Calculated properties

crystal & system & functional & remark & result \\
\hline
O vacancy in amorphous In–Zn–O with a cation ratio In:Zn of 2:1 & realization no. 1 of the 168-atom cell, electron chemical potential at the CBM, atomic reference ½O$_{2}$ & HSE06 hybrid DFT & a learned potential made the glass; not checked against measurements & formation energy of the most favorable site in the +2 charge state 1.32 eV; formation energy of the most favorable site in the 0 charge state 2.08 eV \\
an O vacancy in amorphous In-Ga-Zn oxide (In:Ga:Zn = 1:2:1) & 171-atom sample no. 2, Fermi level at the conduction band minimum, against ½O2 & HSE06 (relaxed in HSE06) & a learned potential made the glass; not checked against measurements; corrected for the glass's own relaxation & formation energy of the most favorable site in the +2 charge state 2.18 eV \\
interstitial H in amorphous In-Ga-Zn oxide (In:Ga:Zn = 4:2:3) & 168-atom sample no. 3, Fermi level at the conduction band minimum, against ½H2 & r2SCAN meta-GGA & a learned potential made the glass; not checked against measurements; includes a lasting rearrangement of the glass & minimum E$_{form}$ over sites (q = -1, hydroxyl next to 2 trapped electrons) -0.42 eV \\
H_i defect in amorphous Ga-Zn oxide, cation ratio Ga:Zn = 2:1 & mean across samples, E$_{F}$ at CBM, reservoir ½H$_{2}$ & HSE06 (relaxed in HSE06) & a learned potential made the glass; not checked against measurements & formation energy of the most favorable site in the +1 charge state -0.31 eV; lowest formation energy over sites at charge -1, considering only hydride configurations at -1 0.03 eV \\
H interstitial in amorphous InGaZnO$_{4}$ (cooling rate 270 K/ps) & realization no. 2 of the 168-atom cell, electron chemical potential at the CBM, atomic reference ½H$_{2}$ & HISS & a learned potential made the glass; not checked against measurements & formation energy of the most favorable site in the +1 charge state -0.61 eV; lowest formation energy over sites at charge -1, considering only hydride configurations at -1 0.26 eV \\
a-In$_{2}$O$_{3}$ containing one V_O & realization no. 3 of the 180-atom cell, electron chemical potential at the CBM, atomic reference ½O$_{2}$ & r2SCAN meta-GGA & a learned potential made the glass; not checked against measurements & formation energy of the most favorable site in the +2 charge state 1.09 eV; formation energy of the most favorable site in the 0 charge state 2.39 eV \\
an O vacancy in amorphous In-Ga-Zn oxide (In:Ga:Zn = 1:3:2) & 168-atom sample no. 2, Fermi level at the conduction band minimum, against ½O2 & HSE06 (relaxed in HSE06) & a learned potential made the glass; not checked against measurements & formation energy of the most favorable site in the 0 charge state 2.65 eV \\
oxygen vacancy in 3:1:2 amorphous In-Ga-Zn oxide (In:Ga:Zn cation ratio) & realization no. 3 of the 168-atom cell, electron chemical potential at the CBM, atomic reference ½O$_{2}$ & HSE06 hybrid DFT & a learned potential made the glass; not checked against measurements & formation energy of the most favorable site in the +2 charge state 1.80 eV; formation energy of the most favorable site in the 0 charge state 2.44 eV \\